Calculated properties

crystal, space group, theory, result
PdV3, Cmmm, r2SCAN meta-GGA, principal component of the electric field gradient at the palladium site -5.95 ×10²¹ V/m²; quadrupole asymmetry parameter for palladium 0.34; abs(C_Q) for Pd 95.0 MHz; highest ν_NQR(Pd) 27.9 MHz
Mg4CsSbAs2, P4/mmm, r2SCAN+rVV10, principal component of the electric field gradient at the arsenic site -2.60 ×10²¹ V/m²; quadrupole asymmetry parameter for arsenic 0.00; abs(C_Q) for As 19.5 MHz; highest ν_NQR(As) 9.76 MHz
CoFeP2, Pmc2_1, r2SCAN meta-GGA, principal component of the electric field gradient at the iron site -4.64 ×10²¹ V/m²; quadrupole asymmetry parameter for iron 0.99; principal component of the electric field gradient at the cobalt site 1.37 ×10²¹ V/m²; quadrupole asymmetry parameter for cobalt 0.46; abs(C_Q) for Co 14.0 MHz; highest ν_NQR(Co) 2.93 MHz
AgRb3Se2, R-3c, r2SCAN+rVV10, principal component of the electric field gradient at the rubidium site 3.25 ×10²¹ V/m²; quadrupole asymmetry parameter for rubidium 0.60; abs(C_Q) for Rb 10.5 MHz; highest ν_NQR(Rb) 5.55 MHz; principal component of the electric field gradient at the silver site -23.4 ×10²¹ V/m²; quadrupole asymmetry parameter for silver 0.00
Rb4Cd3SnBr12, Im-3m, r2SCAN+rVV10, principal component of the electric field gradient at the tin site 0.00 ×10²¹ V/m²
AgBS2, P21, r2SCAN meta-GGA, principal component of the electric field gradient at the silver site -6.40 ×10²¹ V/m²; quadrupole asymmetry parameter for silver 0.19; principal component of the electric field gradient at the boron site 2.35 ×10²¹ V/m²; quadrupole asymmetry parameter for boron 0.33; abs(C_Q) for B 2.31 MHz; highest ν_NQR(B) 1.17 MHz
RbMgAlF6, Imma, r2SCAN meta-GGA, principal component of the electric field gradient at the rubidium site -0.54 ×10²¹ V/m²; quadrupole asymmetry parameter for rubidium 0.96; abs(C_Q) for Rb 1.74 MHz; highest ν_NQR(Rb) 0.998 MHz; principal component of the electric field gradient at the magnesium site -1.10 ×10²¹ V/m²; quadrupole asymmetry parameter for magnesium 0.28
PtLa2BaO5, P4/mbm, r2SCAN meta-GGA, principal component of the electric field gradient at the barium site -4.58 ×10²¹ V/m²; quadrupole asymmetry parameter for barium 0.00; abs(C_Q) for Ba 26.1 MHz; highest ν_NQR(Ba) 13.1 MHz; principal component of the electric field gradient at the lanthanum site 8.50 ×10²¹ V/m²; quadrupole asymmetry parameter for lanthanum 0.30
Zn3MgSb3, R-3, r2SCAN meta-GGA, principal component of the electric field gradient at the magnesium site 0.07 ×10²¹ V/m²; quadrupole asymmetry parameter for magnesium 0.00; abs(C_Q) for Mg 0.328 MHz; highest ν_NQR(Mg) 0.098 MHz; principal component of the electric field gradient at the zinc site 1.49 ×10²¹ V/m²; quadrupole asymmetry parameter for zinc 0.63
Cu2NiLa3, Pnma, r2SCAN meta-GGA, principal component of the electric field gradient at the nickel site 5.96 ×10²¹ V/m²; quadrupole asymmetry parameter for nickel 0.36; abs(C_Q) for Ni 23.3 MHz; highest ν_NQR(Ni) 11.9 MHz
Bi2PdFeZr2, I-42d, r2SCAN meta-GGA, principal component of the electric field gradient at the zirconium site -2.58 ×10²¹ V/m²; quadrupole asymmetry parameter for zirconium 0.81; abs(C_Q) for Zr 11.0 MHz; highest ν_NQR(Zr) 3.00 MHz; principal component of the electric field gradient at the iron site 0.45 ×10²¹ V/m²; quadrupole asymmetry parameter for iron 0.00
Na2S, Pnma, r2SCAN meta-GGA, principal component of the electric field gradient at the sulfur site 0.63 ×10²¹ V/m²; quadrupole asymmetry parameter for sulfur 0.54; abs(C_Q) for S 1.06 MHz; highest ν_NQR(S) 0.557 MHz
ZnFe7, Fm-3m, r2SCAN meta-GGA, principal component of the electric field gradient at the zinc site 0.00 ×10²¹ V/m²
GaPt12Y3, P4/mmm, r2SCAN meta-GGA, principal component of the electric field gradient at the gallium site -1.44 ×10²¹ V/m²; quadrupole asymmetry parameter for gallium 0.00; abs(C_Q) for Ga 5.97 MHz; highest ν_NQR(Ga) 2.99 MHz
Hf2BN, Cmcm, r2SCAN meta-GGA, principal component of the electric field gradient at the boron site -0.62 ×10²¹ V/m²; quadrupole asymmetry parameter for boron 0.59; abs(C_Q) for B 0.613 MHz; highest ν_NQR(B) 0.324 MHz; principal component of the electric field gradient at the nitrogen site -1.61 ×10²¹ V/m²; quadrupole asymmetry parameter for nitrogen 0.33
LaBi2Sb, P4/mmm, r2SCAN+rVV10, principal component of the electric field gradient at the lanthanum site 3.63 ×10²¹ V/m²; quadrupole asymmetry parameter for lanthanum 0.00; abs(C_Q) for La 18.1 MHz; highest ν_NQR(La) 3.87 MHz; principal component of the electric field gradient at the bismuth site 58.9 ×10²¹ V/m²; quadrupole asymmetry parameter for bismuth 0.09
perovskite MgNaH3, -, r2SCAN meta-GGA, principal component of the electric field gradient at the sodium site -0.45 ×10²¹ V/m²; quadrupole asymmetry parameter for sodium 0.69; abs(C_Q) for Na 1.12 MHz; highest ν_NQR(Na) 0.605 MHz; principal component of the electric field gradient at the magnesium site 0.107 ×10²¹ V/m²; quadrupole asymmetry parameter for magnesium 0.50
LiSH, Pmc2_1, r2SCAN meta-GGA, principal component of the electric field gradient at the lithium site -0.018 ×10²¹ V/m²; quadrupole asymmetry parameter for lithium 0.99; abs(C_Q) for Li 0.017 MHz; highest ν_NQR(Li) 0.010 MHz
Hf5GaSn3, P63/mcm, r2SCAN meta-GGA, principal component of the electric field gradient at the gallium site 5.49 ×10²¹ V/m²; quadrupole asymmetry parameter for gallium 0.00; abs(C_Q) for Ga 22.7 MHz; highest ν_NQR(Ga) 11.4 MHz; principal component of the electric field gradient at the tin site -7.61 ×10²¹ V/m²; quadrupole asymmetry parameter for tin 0.83
LaSeF, P6_3/mmc, r2SCAN+rVV10, principal component of the electric field gradient at the selenium site 2.27 ×10²¹ V/m²; quadrupole asymmetry parameter for selenium 0.00
Cs2(SeH)I, P21/m, r2SCAN+rVV10, principal component of the electric field gradient at the hydrogen site 1.69 ×10²¹ V/m²; quadrupole asymmetry parameter for hydrogen 0.01; abs(C_Q) for H 0.117 MHz; highest ν_NQR(H) 0.088 MHz; principal component of the electric field gradient at the selenium site 43.4 ×10²¹ V/m²; quadrupole asymmetry parameter for selenium 0.01
InAg6La2, P-3m1, r2SCAN meta-GGA, principal component of the electric field gradient at the lanthanum site -1.96 ×10²¹ V/m²; quadrupole asymmetry parameter for lanthanum 0.00; abs(C_Q) for La 9.79 MHz; highest ν_NQR(La) 2.10 MHz; principal component of the electric field gradient at the silver site 3.89 ×10²¹ V/m²; quadrupole asymmetry parameter for silver 0.51
BiGaCoLa2, P4/mmm, r2SCAN+rVV10, principal component of the electric field gradient at the lanthanum site 13.0 ×10²¹ V/m²; quadrupole asymmetry parameter for lanthanum 0.64; abs(C_Q) for La 64.6 MHz; highest ν_NQR(La) 13.3 MHz; principal component of the electric field gradient at the cobalt site -14.3 ×10²¹ V/m²; quadrupole asymmetry parameter for cobalt 0.00
In3Sr2Ba, P4/mmm, r2SCAN meta-GGA, principal component of the electric field gradient at the barium site -3.14 ×10²¹ V/m²; quadrupole asymmetry parameter for barium 0.00; abs(C_Q) for Ba 17.9 MHz; highest ν_NQR(Ba) 8.95 MHz; principal component of the electric field gradient at the strontium site 0.44 ×10²¹ V/m²; quadrupole asymmetry parameter for strontium 0.00
GaCo4Zr, F-43m, r2SCAN meta-GGA, principal component of the electric field gradient at the zirconium site 0.00 ×10²¹ V/m²; principal component of the electric field gradient at the cobalt site -4.81 ×10²¹ V/m²; quadrupole asymmetry parameter for cobalt 0.00; abs(C_Q) for Co 48.8 MHz; highest ν_NQR(Co) 10.5 MHz; principal component of the electric field gradient at the gallium site 0.00 ×10²¹ V/m²
PtTi6As2, P-62m, r2SCAN meta-GGA, principal component of the electric field gradient at the arsenic site 2.22 ×10²¹ V/m²; quadrupole asymmetry parameter for arsenic 0.00; abs(C_Q) for As 16.7 MHz; highest ν_NQR(As) 8.35 MHz
ZrMnRbF7, Cmcm, r2SCAN+U, principal component of the electric field gradient at the rubidium site -4.77 ×10²¹ V/m²; quadrupole asymmetry parameter for rubidium 0.63; abs(C_Q) for Rb 15.4 MHz; highest ν_NQR(Rb) 8.20 MHz; principal component of the electric field gradient at the manganese site -1.68 ×10²¹ V/m²; quadrupole asymmetry parameter for manganese 0.21
LiC3O3N3H3Cl, R3m, r2SCAN+rVV10, principal component of the electric field gradient at the chlorine site -0.98 ×10²¹ V/m²; quadrupole asymmetry parameter for chlorine 0.00; abs(C_Q) for Cl 1.93 MHz; highest ν_NQR(Cl) 0.967 MHz
SnZnLa2S5, Cmc2_1, r2SCAN meta-GGA, principal component of the electric field gradient at the zinc site 4.50 ×10²¹ V/m²; quadrupole asymmetry parameter for zinc 0.16; abs(C_Q) for Zn 13.3 MHz; highest ν_NQR(Zn) 3.96 MHz; principal component of the electric field gradient at the tin site -1.84 ×10²¹ V/m²; quadrupole asymmetry parameter for tin 0.12
Ra2UO3N, Immm, r2SCAN meta-GGA, principal component of the electric field gradient at the radium site -18.5 ×10²¹ V/m²; quadrupole asymmetry parameter for radium 0.75; principal component of the electric field gradient at the nitrogen site -1.22 ×10²¹ V/m²; quadrupole asymmetry parameter for nitrogen 0.75; abs(C_Q) for N 0.601 MHz; highest ν_NQR(N) 0.563 MHz
TiWP2, Imm2, r2SCAN meta-GGA, principal component of the electric field gradient at the titanium site 2.10 ×10²¹ V/m²; quadrupole asymmetry parameter for titanium 0.63; abs(C_Q) for Ti 12.5 MHz; highest ν_NQR(Ti) 2.57 MHz; principal component of the electric field gradient at the tungsten site -9.91 ×10²¹ V/m²; quadrupole asymmetry parameter for tungsten 0.55
K6TeCl4, Cmcm, r2SCAN+rVV10, principal component of the electric field gradient at the tellurium site -13.6 ×10²¹ V/m²; quadrupole asymmetry parameter for tellurium 0.03